First-principles data

DFT (PBEsol) gives substitutional carbon on the phosphorus site (CP) in BaPt2P [I41/amd] (1 in every 8 substituted) a near-Fermi-level density of states (DOS, window half-width ≈ 0.4 eV) of 0.359 states/eV per atom.
hybrid DFT (HSE06) predicts that Mg8Si3GeO16 [Pm] has a calculated band gap of 6.28 eV.
DFT (r2SCAN) gives a neutral O interstitial in AuCuSi [F-43m] (24-atom cell, from the pure elements) (remark: doubtful) a formation energy E_f of -1.24 eV.
SCAN+rVV10 gives Ga2SiGeO6 [P31m] an electron effective mass m* of 0.33 m0.
r2SCAN+D3(BJ) predicts that TiSn2S2Te2Se2 [C2/m] has a formation energy per atom of -0.59 eV/atom.
hybrid DFT (HSE06) predicts that the (110) surface plane of PtPdCu2 [Fm-3m] (thickness t = 4.2 Å) (remark: doubtful: it includes the strain energy of another functional's geometry) has a surface energy σ of 1.51 J m-2.
N12-SX gives the (110) surface of MgVO3 [Cmcm] (18.6 Å film) an ionization potential of 5.43 eV.
PET-OMat-S (machine-learned potential) gives the (100) surface plane of LaIrRhSnP [P4/nmm] (thickness t = 8.2 Å) a surface energy σ of 0.81 J m-2.
hybrid DFT (HSE06) gives substitutional arsenic on the tellurium site (AsTe) in ordered PtSe1.5Te0.5 [P2/m] (1 in every 4 substituted) a near-Fermi-level density of states (DOS, window half-width ≈ 0.4 eV) of 0.139 states/eV per atom.
DFT (r2SCAN) predicts that a neutral missing magnesium atom (VMg) in MgYHgTl [F-43m] (vs. pure elements, 32 atoms/cell) has a formation energy E_f of 1.04 eV.
MS0 predicts that substitutional germanium on the tin site (GeSn) (site 4 of 4) in SrMg2Sn4 [P-1] (1 in every 16 substituted) has a near-Fermi-level density of states (DOS, window half-width ≈ 0.4 eV) of 0.387 states/eV per atom.
DFT (r2SCAN) predicts that substitutional scandium on the tin site (ScSn) in ilmenite-type zinc metastannate (12.5% Sc-doped) has a M_tot per cell of 1 Bohr magnetons and a largest on-site spin moment of 0.107 Bohr magnetons.
hybrid DFT (HSE06) predicts that HfTi3C2As2 [P3m1] has a near-Fermi-level density of states (DOS, window half-width ≈ 0.2 eV) of 0.516 states/eV per atom.
hybrid DFT (HSE06) gives the (11-20) surface plane of BaRhO6I [P312] (thickness t = 10.5 Å) a calculated min. direct gap of 2.378 eV.
hybrid DFT (HSE06) gives the (010) surface of Sc6Sb5Te [C2/m] (12.3 Å film) a vacuum work function of 3.98 eV.
PET-OMat-S (machine-learned potential) gives La3YRu4Pb4Si4 [Cm] a volume of 22.4 Å³ per atom.
DFT (PBEsol) predicts that the (001) surface plane of Ag4TeO5 [I4/m] (thickness t = 7.8 Å) (remark: doubtful: the gap is so narrow that the bands may be crossed or inverted) has a calculated band gap of 0.03 eV.
hybrid DFT (HSE06) predicts that substitutional zinc on the palladium site (ZnPd) (14-fold site) in Pd5AuIn3 [P63/mcm] (1 in every 20 substituted) has a substitution energy of 0.19 eV.
DFT (r2SCAN) gives substitutional antimony on the silicon site (SbSi) in Ba2CuSi2O7 [P-421m] (1 in every 8 substituted) a lattice parameter a of 8.384 Å, a lattice parameter c of 5.342 Å, an average distance from the impurity site to the 4 nearest atoms of 1.879 Å and a change in average atomic volume of 2.457 %.
optPBE-vdW gives the (11-20) surface plane of SrCuSb [P63/mmc] (thickness t = 4.5 Å) a calculated band gap of 0.96 eV.
DFT (r2SCAN) predicts that substitutional antimony on the silicon site (SbSi) in Fe-langasite Sr3Fe3Si2NbO14 (1 in every 6 substituted) (remark: not the ground state) has a lattice parameter a of 8.314 Å, a lattice parameter c of 5.190 Å, an average distance from the impurity site to the 4 nearest atoms of 1.881 Å and a change in average atomic volume of 0.879 %.
r2SCAN+rVV10 gives Sc2CoGa [P4/mmm] a near-Fermi-level density of states (DOS, window half-width ≈ 0.4 eV) of 0.442 states/eV per atom, a spin polarization near the Fermi level of 22.39 % and a largest on-site spin moment of 1.482 Bohr magnetons.
DFT (PBEsol) gives Cr2Fe5 [I4/mmm] a formation energy per atom of 0.04 eV/atom.
DFT-LDA predicts that the (110) surface plane of Ir3Ni [Pmmm] (thickness t = 4.4 Å) has a near-Fermi-level density of states (DOS, window half-width ≈ 0.2 eV) of 1.562 states/eV per atom.
DD-r2SCANH predicts that the neutral nitrogen interstitial (N_i) in Ca3AsP2 [P-62m] (36-atom simulation cell) has a M_tot per cell of 1 Bohr magnetons and a largest on-site spin moment of 0.152 Bohr magnetons.
DFT (r2SCAN) gives the (100) surface plane of CeFe2P2 [I4/mmm] (thickness t = 3.8 Å) a mean NN distance of 2.099 Å, a z_max − z_min of the slab's atomic positions of 3.017 Å and a minimum atomic pair distance r_min of 2.085 Å.
PET-OMat-S (machine-learned potential) predicts that TaMnPt2 [I4/mmm] has a C44 of 130.8 GPa, a νH of 0.271, a polycrystalline longitudinal sound velocity of 4.488 km/s, a transverse elastic wave velocity in the polycrystal of 2.515 km/s and a Debye characteristic temperature from elastic data of 336.0 K.
DFT (PBEsol) gives Pt2Ni5 [I4/mmm] a lowest Γ-point phonon frequency excluding acoustic modes (imaginary reported as negative) of 74.76 cm^-1.
hybrid DFT (HSE06) gives ScCoH3 [Cmcm] a near-Fermi-level density of states (DOS, window half-width ≈ 0.4 eV) of 0.101 states/eV per atom.
PET-OMAD-S+D3(BJ) (machine-learned potential) gives Ga3SeS2 [Cm] a formation energy per atom of -0.65 eV/atom.
LDA (VWN) predicts that TiZn [P4/mmm] has a calculated band gap of 0.00 eV.
DFT (r2SCAN) predicts that substitutional gold on the cadmium site (AuCd) in Ag2CdGeS4 [Pna21] (1 in every 4 substituted) has a lattice parameter a of 13.90 Å, a lattice parameter b of 7.972 Å, a lattice parameter c of 6.570 Å, an average distance from the impurity site to the 4 nearest atoms of 2.574 Å and a change in average atomic volume of -1.320 %.